First-principles data

- ordered In0.5Ga0.5P0.5As0.5 in P3m1, (11-20) slab, 8.1 Å film: PBEsol valence band maximum below the vacuum level 5.23 eV
- Zn4Mg2S3Se3 in P3m1, Cu on the Zn site (site 2 of 4), 1 in 12: r2SCAN substitution energy 2.06 eV
- ZrHf2C3 in P-3m1: r2SCAN+SOC DOS within ~0.2 eV of E_F 0.120 states/eV per atom
- Cu2Ag3Cl5 in C2/m: MACE-MPA-0 (machine-learned potential) average volume per atom 24.5 Å3/atom
- NbSSe in R3m, sheet, 4 layers: MS2 (remark: doubtful) work function Φ 5.76 eV
- SnPb3O4 in Pmm2, 2D sheet, 2 layers: rev-vdW-DF2 (remark: doubtful) electron affinity χ 3.42 eV
- diamond-cubic Ge, (111) slab, 10.0 Å film, hydrogen-capped: r2SCAN electron affinity χ 4.07 eV
- alpha-ZrSi in Pnma, (001) slab, 5.3 Å film: LDA (VWN) DOS within ~0.2 eV of E_F 1.051 states/eV per atom
- monoclinic Ga2O3, (100) slab, 17.9 Å film: PW91 (remark: doubtful: it includes the strain energy of another functional's geometry) surface energy 0.52 J/m^2
- ordered Ge0.25Si1.75C in P3m1: rev-vdW-DF2 lattice constant a 3.219 Å, unit cell dimension c 17.38 Å
- SiO2, thin (010)-oriented layer, about 9 Å thick, with S for the outermost O: PBE calculated electronic band gap 1.02 eV
- TaSi3C2Ge2 in Cm, Al substituting for Si (site 1 of 3), 1 in 9: PBE DOS within ~0.4 eV of E_F 0.210 states/eV per atom
- GaAl5As4Sb2 in Cm: WC (remark: doubtful) direction-averaged hole mass m_h (harmonic mean) 0.184 m0
- α-SrSi2, (001) slab, 9.7 Å film: HSE06 work function Φ 3.80 eV
- α-Zr, (0001) slab, 10.2 Å film: PBEsol surface energy 1.79 J/m^2 [measured: Zr (α (hcp), P63/mmc): mean surface energy 1.9 J/m²]
- InGaSeTe in R3m, sheet, 3 layers: LDA (remark: doubtful: the gap is so narrow that the bands may be crossed or inverted) calculated minimum direct band gap 0.088 eV